[r2SCAN meta-GGA] TiV2B4 in Immm: bulk modulus = 277 GPa